Si2H6 adsorbate on a distorted, bare cubic TaN(100) slab, adsorbed without dissociation, 0.65/nm²
functional: rev-vdW-DF2
remark: distant slab atoms move, so it may depend on the cell's size; the thin slab distorts; the surface is metastable, as it has a lower form; at best metastable, as a reacted form is lower in r2SCAN+rVV10
shortest bond from adsorbate Si to surface N: 1.76 Å

SiF2 adsorbed on bare TiN(100), coverage 0.86 per nm², intact
functional: rev-vdW-DF2
shortest bond from adsorbate Si to surface N: 1.83 Å